ZnBa2Ge in P21/m was studied in r2SCAN, where its ε2^inter(3 eV) equals 9.1 and its ε2^inter(5 eV) equals 4.8.

WIn2BiO8 in Cmmm was studied in r2SCAN, where its ε2^inter(0.5 eV) equals 0.00, its ε2^inter(0.75 eV) equals 0.00, its ε2^inter(1 eV) equals 0.00, its ε2^inter(1.25 eV) equals 0.01, its ε2^inter(1.5 eV) equals 0.23 and its ε2^inter(2 eV) equals 1.4.

Ca2RhN2 in I4/mmm was studied in r2SCAN, where its optical dielectric constant (real part, 633 nm) equals 9.9 and its optical dielectric constant (imaginary part, 633 nm) equals 11.

Within r2SCAN+U shifted to the HSE06 gap, NiCr3O6 in R3 is found to have a real part of the refractive index at 589 nm with the electric field perpendicular to c of 2.29 and a n (E ∥ c, λ = 589 nm) of 3.26.

119Sn Mössbauer spectroscopy of Sn2InNaBr8 in P2/m was studied in r2SCAN+rVV10, where its Sn Mössbauer isomer shift with respect to CaSnO3 or SnO2 equals 4.12 mm/s, its Sn quadrupole splitting equals 0.34 mm/s, its EFG Vzz (Sn) equals -3.79 ×10²¹ V/m² and its Sn-site field-gradient asymmetry parameter equals 0.65.

Within r2SCAN+U, PuCaCl6 in R-3 is found to have a formation energy of -2.28 eV per atom.

Within r2SCAN, 119Sn Mössbauer spectroscopy of Sn4RhNi3La2 in P-4m2 is found to have a ⟨δ⟩ relative to CaSnO3 or SnO2 of 1.70 mm/s.

Within HSE06, LiAg5F6 in C2/m is found to have a calculated bandgap energy of 1.67 eV.

Within r2SCAN, ZnMgBaS3 in Cmcm is found to have a bulk/shear modulus ratio of 1.85, a compressional wave velocity of 4.70 km s⁻¹, a shear wave velocity of 2.63 km s⁻¹, an average speed of sound of 2.93 km s⁻¹, a Debye temperature θD of 310 K and a minimum lattice thermal conductivity κ_min of 0.70 W/mK.

Within r2SCAN+rVV10, Ir2Te2BrCl in Pmm2 is found to have an ε2^inter(0.5 eV) of 71, an ε2^inter(0.75 eV) of 32, an ε2^inter(1 eV) of 15, an ε2^inter(1.25 eV) of 5.7, an ε2^inter(1.5 eV) of 4.1 and an ε2^inter(2 eV) of 3.7.

YAg2Si2 in I4/mmm was studied in r2SCAN, where its ε2^inter(0.5 eV) equals 9.0, its ε2^inter(0.75 eV) equals 40, its ε2^inter(1 eV) equals 36, its ε2^inter(1.25 eV) equals 19, its ε2^inter(1.5 eV) equals 16 and its ε2^inter(2 eV) equals 15.

Within r2SCAN shifted to the HSE06 gap, Pt2MgLi2O6 in C2/m is found to have a static index of refraction (electronic only) of 2.21, an optical permittivity ε_opt of 4.89, an index of refraction at 589 nm of 2.29, a Δn(λ → ∞) of 0.269, a refractive-index anisotropy at 589 nm of 0.304 and an Abbe number Vd of 21.

Within r2SCAN+rVV10, RbCuCl4 in P21/c is found to have a minimum Cu–Cl interatomic distance of 2.15 angstrom and a minimum Rb–Cl interatomic distance of 3.29 angstrom.

Within r2SCAN, Au2Ag in I4/mmm is found to have a formation energy of -0.06 eV per atom.

Within r2SCAN, Sn3AlZr12 in P4/mmm is found to have a resistivity × MFP, worst axis of 20.9 ×10⁻¹⁶ Ω m².

In8AuAg3 in Pm-3m was studied in r2SCAN, where its average volume per atom equals 24.1 Å3/atom.

Sr3FeTc2O9 in P-3m1 was studied in r2SCAN+U, where its formation energy equals -2.48 eV per atom.

Within r2SCAN, Mo3V5 in Cmmm is found to have a width of the energy range where the principal components of Re ε differ in sign of 0.00 eV and a ⟨ε2^inter⟩ (800–2500 nm) of 36.

AlN3H9Cl3 in P-1 was studied in r2SCAN, where its non-SOC r2SCAN band gap equals 5.68 eV.

Pd4Ba3Sb4 in C2/m was studied in r2SCAN+rVV10, where its resistivity × MFP, worst axis equals 50.6 ×10⁻¹⁶ Ω m².

Within r2SCAN+U, FeTi2O2(PO4)2 in P21/c is found to have an elastic constant C46 of 20.2 GPa.

Within r2SCAN, AgScGe in P-62m is found to have a mean Bader basin volume V_Bader of Sc of 11.9 Å^3, a mean Bader basin volume V_Bader of Ag of 20.3 Å^3 and a mean Bader basin volume V_Bader of Ge of 22.9 Å^3.

Within r2SCAN+rVV10, SrLa2Se3 in P-3m1 is found to have an optical dielectric constant (real part, 633 nm) of 1.1 and an optical dielectric constant (imaginary part, 633 nm) of 2.3.

ZnPt2Mg2Si in Ibam was studied in r2SCAN, where its EFG Vzz (Mg) equals 0.51 ×10²¹ V/m², its Mg-site field-gradient asymmetry parameter equals 0.90, its magnitude of the Mg quadrupole coupling constant equals 2.44 MHz, its highest pure quadrupole resonance frequency of magnesium equals 0.657 MHz, its EFG Vzz (Zn) equals 0.77 ×10²¹ V/m² and its Zn-site field-gradient asymmetry parameter equals 0.66.

Within r2SCAN+rVV10 shifted to the HSE06 gap, HgTl6Br8 in R-3 is found to have a real part of the refractive index at 589 nm with the electric field perpendicular to c of 2.36 and a n (E ∥ c, λ = 589 nm) of 2.39.

C8H8Cl2O4S in P-1 was studied in r2SCAN+rVV10, where its elastic constant C44 equals 10.2 GPa, its elastic constant C55 equals 6.0 GPa, its elastic constant C66 equals 6.8 GPa, its elastic constant C14 equals 0.9 GPa, its elastic constant C15 equals 1.1 GPa and its elastic constant C16 equals 1.4 GPa.

PdTlI2Br6 in P1 was studied in r2SCAN+rVV10, where its hole effective mass at 13° from the c* axis equals 0.66 m_e, its effective mass of holes at an angle of 11° to [1−10] equals 1.5 m_e and its effective mass of holes at an angle of 10° to [110] equals 5.5 m_e.

V4PbBa3O14 in P-1 was studied in r2SCAN, where its effective mass of electrons at an angle of 17° to the crystallographic a axis equals 5.4 m_e and its electron effective mass at 18° from the normal to the ac plane equals 15 m_e.

Within r2SCAN+rVV10, HgGdCsTe3 in Cmcm is found to have an electron effective mass along the a axis of 0.22 m_e, an electron m* (∥ c) of 0.39 m_e and an electron m* (∥ b) of 0.76 m_e.

La(CN2)Br in P21/m was studied in r2SCAN, where its electron density-of-states effective mass equals 3.1 m_e, its NC (300 K) equals 1.3e+20 cm^-3, its energy offset of the second conduction band from the first equals 0.16 eV, its mh equals 5.5 m_e, its density of states effective mass of holes equals 11 m_e and its effective DOS Nv (T = 300 K) equals 8.6e+20 cm^-3.

Within r2SCAN+U, FePO4·H2O in C2/c is found to have an EFG Vzz (Fe) of 10.8 ×10²¹ V/m², a Fe-site field-gradient asymmetry parameter of 0.41, an EFG Vzz (H) of 2.42 ×10²¹ V/m², a H-site field-gradient asymmetry parameter of 0.07, a magnitude of the H quadrupole coupling constant of 0.167 MHz and a highest pure quadrupole resonance frequency of hydrogen of 0.128 MHz.

Within r2SCAN, high-temperature hexagonal Al2BaO4 is found to have an elastic constant C11 of 147 GPa, an elastic constant C12 of 66.8 GPa, an elastic constant C13 of 50.4 GPa, an elastic constant C33 of 224 GPa and an elastic constant C44 of 28.1 GPa.